Simulation summary

We ran DFT-HSE06 on Ta₂Nb₂Ru₅Co in P1̄, #2 (remark: doubtful: it includes the strain energy of another functional's geometry) and found that its total energy minus that of the Cm configuration in which 80% of pairs are unlike is 0.281 meV per atom.